DFT results

Compound	Case	Functional	Remark	Thermodynamic transition level ε(+1/0) relative to the 4H-SiC valence band maximum [eV]	Thermodynamic transition level ε(0/-1) relative to the 4H-SiC valence band maximum [eV]
N substituting for C close to the interface between SiO2 and 4H-SiC(11-20)	2.4 Å on the 4H-SiC side of interface 1	TASK	one site in one model; the same calculation in HSE06 missed its lab check	1.08	1.62